DFT results

Task: estimate the r2SCAN+rVV10 result for Cr2AlC (0001) deposited on ZnSiO3 (100).
Answer: shortest film–substrate distance 2.01 angstrom and interfacial dipole energy 1.39 eV

Task: estimate the r²SCAN result for the amorphous ZrO2–crystalline MoScN2 interface, with 4.5 O/nm² at the interface (remark: a learned potential made the glass; this method failed its lab check).
Answer: effective work function (EWF) 4.908 eV

Q: What does r²SCAN give for the amorphous SiO2–Zn interface (remark: a learned potential made the glass)?
A: The effective work function (EWF) is 4.106 eV, the electrode work function (WF) after interface cleavage is 4.171 eV and the unrelaxed interfacial separation energy per unit area is 0.197 J m⁻².

Q: What does r2SCAN+rVV10 give for monolayer WSSe (Se side down) on Co(10-10)?
A: The unrelaxed separation energy per unit area is 0.928 J m⁻², the equilibrium interlayer distance d_eq is 2.314 angstrom, the contact work function is 4.844 eV and the VL shift on addition of the two-dimensional layer is -0.008 eV.

Task: estimate the r2SCAN+rVV10 with HSE06 band edges result for NiAs (10-10)/Ta2O5 (100) (remark: this method failed a lab check: a barrier's change between two metals on one substrate).
Answer: E_c − E_F at the interface 1.47 eV and E_F − E_v at the interface 3.21 eV

Q: What does r2SCAN+rVV10 with HSE06 band edges give for InGaP2 (001) [zincblende (100)] on a Cu2WS4 (001) substrate?
A: The band offset VBM(film) − VBM(substrate) is 1.64 eV and the band offset CBM(film) − CBM(substrate) is 1.12 eV.

Q: What does dielectric-dependent PBE0 give for amorphous Hf0.6Ga0.4O1.1N0.47 on InAs (remark: a learned potential made the glass; this method failed its lab check)?
A: The calculated band gap of the dielectric is 4.316 eV.

Task: estimate the r2SCAN with hybrid band edges result for the amorphous Hf0.6Sn0.4O2/GaN insulator-semiconductor interface (remark: a learned potential made the glass; this method failed a lab check: barrier for electrons).
Answer: conduction band offset (CBO, barrier for electrons) 0.309 eV

Task: estimate the r2SCAN+rVV10 with HSE06 band edges result for AgGaTe2 (110) on an AlSb (110) substrate (remark: not checked against measurements).
Answer: band offset VBM(film) − VBM(substrate) -0.14 eV and band offset CBM(film) − CBM(substrate) -0.63 eV

Task: estimate the r2SCAN with HSE06 band edges result for a CoSi2/Si (111) stack, with interfacial W (remark: this method failed its lab check).
Answer: E_c − E_F at the interface 0.21 eV and E_F − E_v at the interface 0.91 eV

Q: What does r2SCAN+rVV10 give for I-42d SiO2(001) on Fm-3m Ni(100) (remark: this method missed its lab check)?
A: The out-of-plane high-frequency dielectric constant of the film is 2.21.

Task: estimate the r²SCAN result for the amorphous HfSiO4–BaMg interface (remark: a learned potential made the glass; this method failed a lab check: effective work function on HfO₂).
Answer: effective work function (EWF) 3.620 eV

Q: What does r2SCAN+rVV10 with HSE06 band edges give for a Bi (0001) coating on LaGaO3 (100) (orthorhombic perovskite type)?
A: The E_c − E_F at the interface is 2.13 eV.

Task: estimate the r2SCAN+rVV10 result for a Bi (0001) coating on Sn-terminated Zr2SnC (0001) (211 MAX type).
Answer: work of separation W_sep 0.75 J m⁻², work of adhesion (capped at twice the metal surface energy) 0.62 J m⁻², wetting angle 0 ° and interlayer distance at the interface 2.80 angstrom

Task: estimate the r2SCAN with HSE06 band edges result for a HfNi2Si2/c-BN (110) stack (remark: this method failed its lab check).
Answer: E_c − E_F at the interface 2.90 eV and E_F − E_v at the interface 2.88 eV

Q: What does HSE06+SOC give for the junction between InP and In0.8125Al0.125Ga0.0625P, (001) orientation, at the in-plane lattice constant of InP?
A: The band offset CBM(second layer) − CBM(first layer) is 0.172 eV, the band offset VBM(first layer) − VBM(second layer) is 0.002 eV, the calculated band gap of the first layer is 1.384 eV and the calculated band gap of the second layer is 1.558 eV.

Task: estimate the r2SCAN+rVV10 with HSE06 band edges result for IrO2 (101)/AlInN2 (110) [wurtzite (10-10)] (remark: this method failed a lab check: a barrier's change between two metals on one substrate).
Answer: E_c − E_F at the interface 1.42 eV and E_F − E_v at the interface 1.09 eV

Task: estimate the r²SCAN result for an YGa6/InAlP2 (110) stack.
Answer: interfacial energy 0.36 J m⁻²

Task: estimate the r2SCAN+rVV10 result for NiAl(110) on HfO2(110) (polar orthorhombic hafnia structure).
Answer: interlayer distance at the interface 1.97 angstrom

Q: What does r2SCAN+rVV10 give for Cu2ZnGeS4 (001) deposited on MoO3 (100)?
A: The work of separation W_sep is 0.59 J m⁻², the shortest film–substrate distance is 1.97 angstrom and the interfacial dipole energy is -1.67 eV.

Q: What does r2SCAN+rVV10 with HSE06 band edges give for FePt (100)/Sc2Si2O7 (110) (remark: this method failed a lab check: a barrier's change between two metals on one substrate)?
A: The E_c − E_F at the interface is 1.23 eV and the E_F − E_v at the interface is 5.16 eV.

Task: estimate the r2SCAN+rVV10 result for I-4 ZnAl2Te4(100) on P4/nmm CaHBr(001).
Answer: work of separation W_sep 0.10 J m⁻², shortest film–substrate distance 3.71 angstrom and interfacial dipole energy -0.02 eV

Q: What does r2SCAN+rVV10 give for an Ag (111) coating on NbSi2 (0001) (C40 type)?
A: The work of separation W_sep is 2.26 J m⁻², the work of adhesion (capped at twice the metal surface energy) is 2.26 J m⁻², the wetting angle is 34 ° and the interlayer distance at the interface is 2.29 angstrom.

Q: What does r²SCAN give for the amorphous SiO2–Mo3Sc interface (remark: a learned potential made the glass)?
A: The effective work function (EWF) is 3.659 eV and the electrode work function (WF) after interface cleavage is 3.127 eV.